DFT results

CoNiZnZr (F4̄3m), +1% strain along [111], no Poisson relaxation; PET-OMat-S (machine-learned potential); softest optical mode frequency at q = 0 (negative if unstable): 147.4 cm-1
Rb2KTlI4 (P2/m); SevenNet-0+D3(BJ) (machine-learned potential); softest optical mode frequency at q = 0 (negative if unstable): 10.59 cm-1
famatinite Cu3SbS4 (I-42m), +2.4% biaxial strain in the (100) plane; PET-MAD-S 1.6 (machine-learned potential); softest optical mode frequency at q = 0 (negative if unstable): 74.24 cm-1
As₃Ga₇P₃Sb (R3m); DFT (r2SCAN); softest optical mode frequency at q = 0 (negative if unstable): 35.92 cm-1